Computed values

crystal  symmetry  system  theory  result
rhombohedral Ba4SiGe  R-3m, No. 166  -  DFT-r2SCAN  density 4.217 g/cm³; mean distance to the nearest neighbour 3.459 Å; lattice constant a 5.659 Å; lattice constant c 27.69 Å; mean distance from the Ba site to its 4 nearest neighbours 3.464 Å
tetragonal W-Ir-Ru compound W2IrRu  P4/mmm, No. 123  -  DFT-r2SCAN  density 18.44 g/cm³; mean distance to the nearest neighbour 2.745 Å; lattice constant a 2.775 Å; lattice constant c 7.730 Å; mean distance from the Ru site to its 12 nearest neighbours 2.749 Å
Rb3Na2I5  Immm  -  DFT-HSE06  density 3.655 g/cm³; mean distance to the nearest neighbour 3.408 Å; lattice constant a 4.614 Å; lattice constant b 6.366 Å; lattice constant c 28.99 Å; mean distance from Na to its 5 nearest neighbours 3.150 Å
orthorhombic CdZnSSe  Pmm2, No. 25  -  DFT-r2SCAN  density 5.005 g/cm³; mean distance to the nearest neighbour 2.436 Å; lattice constant a 4.029 Å; lattice constant b 4.079 Å; lattice constant c 5.829 Å; mean distance from the Zn site to its 4 nearest neighbours 2.414 Å
monoclinic Ca2HfZrP4 (calcium hafnium zirconium phosphide)  P2/m, No. 10  -  DFT-r2SCAN  density 4.657 g/cm³; mean distance to the nearest neighbour 2.712 Å; lattice constant a 6.663 Å; lattice constant b 3.845 Å; lattice constant c 6.959 Å; β of the conventional cell 108.6 °
rhombohedral Cd3BeTeS3  R3m, No. 160  -  DFT-HSE06  density 4.862 g/cm³; mean distance to the nearest neighbour 2.336 Å; lattice constant a 8.118 Å; mean distance from the Cd site to its 4 nearest neighbours 2.621 Å
monoclinic AcK2SbSe4  P2/m, No. 10  -  DFT-r2SCAN  density 4.799 g/cm³; mean distance to the nearest neighbour 3.068 Å; lattice constant a 7.616 Å; lattice constant b 4.405 Å; lattice constant c 8.072 Å; β of the conventional cell 108.4 °
HfFeIrIn  F-43m  +2.4% biaxial strain in the (110) plane  DFT-r2SCAN  density 13.67 g/cm³; mean distance to the nearest neighbour 2.733 Å; shortest distance from Fe to its first shell of neighbours 2.729 Å; longest distance from Fe to its first shell of neighbours 2.821 Å; strain normal to the (110) plane -1.686 %